Computed values

r²SCAN predicts that Ta₃Ag₂TeS₆ (Amm2, No. 38) has a L* value of 64, an a* (CIELAB colour) of 4, a colour coordinate b* of -5 and a CIELAB chroma C* of 6.
r²SCAN gives AlTaZrC (P3̄m1, No. 164) a L* value of 72, an a* (CIELAB colour) of 3, a colour coordinate b* of -1 and a CIELAB chroma C* of 3.
r²SCAN gives Al₇Au₂La₃ (R3̄m, No. 166) a L* value of 83, an a* (CIELAB colour) of 0.00, a colour coordinate b* of 1 and a CIELAB chroma C* of 1.
r²SCAN predicts that Ca2Ni3Ge (R-3m) has a L* value of 79, an a* (CIELAB colour) of 2, a colour coordinate b* of 12 and a CIELAB chroma C* of 12.
r²SCAN predicts that Cr₂WTa (Fm3̄m, No. 225) has a L* value of 80, an a* (CIELAB colour) of -1, a colour coordinate b* of -3 and a CIELAB chroma C* of 3.
r²SCAN gives LaGe₃ (P6₃/mmc, No. 194) a L* value of 84, an a* (CIELAB colour) of -1, a colour coordinate b* of 4 and a CIELAB chroma C* of 4.
r²SCAN predicts that Au₂CoLa₄ (C2/m, No. 12) has a L* value of 79, an a* (CIELAB colour) of 1, a colour coordinate b* of 2 and a CIELAB chroma C* of 2.
r²SCAN gives Au₂Co₂Zr₇ (Imm2, No. 44) a L* value of 78, an a* (CIELAB colour) of 0.00, a colour coordinate b* of 2 and a CIELAB chroma C* of 3.
r²SCAN gives Ni₃Sr₂Ge₂ (Pmma, No. 51) a L* value of 76, an a* (CIELAB colour) of -1, a colour coordinate b* of 3 and a CIELAB chroma C* of 3.
r²SCAN predicts that Al₂PtZr₆ (P6̄2m, No. 189) has a L* value of 78, an a* (CIELAB colour) of 2, a colour coordinate b* of -4 and a CIELAB chroma C* of 4.
r²SCAN predicts that ordered SrGa₁.₅Al₀.₅ (Fmmm, No. 69) has a L* value of 69, an a* (CIELAB colour) of 17, a colour coordinate b* of 3 and a CIELAB chroma C* of 17.
r²SCAN gives Sc₂YSe₃ (Immm, No. 71) a L* value of 72, an a* (CIELAB colour) of 4, a colour coordinate b* of 49 and a CIELAB chroma C* of 49.
r²SCAN+rVV10 predicts that InSn2Bi (P4/mmm) has a L* value of 91, an a* (CIELAB colour) of -1, a colour coordinate b* of 0.00 and a CIELAB chroma C* of 1.
r²SCAN predicts that Ga₁₁Y₃ (Immm, No. 71) has a L* value of 85, an a* (CIELAB colour) of 0.00, a colour coordinate b* of 1 and a CIELAB chroma C* of 1.
r²SCAN predicts that ZnVY₂N (P4/mmm, No. 123) has a L* value of 77, an a* (CIELAB colour) of 3, a colour coordinate b* of 4 and a CIELAB chroma C* of 5.
r²SCAN gives Ga₆Y₂La (P6/mmm, No. 191) a L* value of 74, an a* (CIELAB colour) of 6, a colour coordinate b* of 5 and a CIELAB chroma C* of 8.
r²SCAN predicts that AlZnTa₄C₂ (P6̄m2, No. 187) has a L* value of 73, an a* (CIELAB colour) of 5, a colour coordinate b* of 3 and a CIELAB chroma C* of 6.
r²SCAN predicts that Sn₄SrNa₂ (C2/c, No. 15) has a L* value of 78, an a* (CIELAB colour) of 0.00, a colour coordinate b* of -3 and a CIELAB chroma C* of 3.
r²SCAN gives NiLaSi₂ (Cmcm, No. 63) a L* value of 74, an a* (CIELAB colour) of 1, a colour coordinate b* of 3 and a CIELAB chroma C* of 3.
r²SCAN gives Ga₂Yb (P6₃/mmc, No. 194) a L* value of 84, an a* (CIELAB colour) of -4, a colour coordinate b* of 1 and a CIELAB chroma C* of 5.
r²SCAN gives NiZr₆As₂ (P6̄2m, No. 189) a L* value of 78, an a* (CIELAB colour) of -2, a colour coordinate b* of 4 and a CIELAB chroma C* of 5.
r²SCAN gives AlZnCo₂ (P4/mmm, No. 123) a L* value of 75, an a* (CIELAB colour) of 4, a colour coordinate b* of 0.00 and a CIELAB chroma C* of 4.
r²SCAN+rVV10 predicts that Ca2LaInTe4 (P2/m) has a L* value of 62, an a* (CIELAB colour) of -1, a colour coordinate b* of -4 and a CIELAB chroma C* of 5.
r²SCAN gives Ga₉Ir₂Sr₃ (Immm, No. 71) a L* value of 77, an a* (CIELAB colour) of 1, a colour coordinate b* of 3 and a CIELAB chroma C* of 3.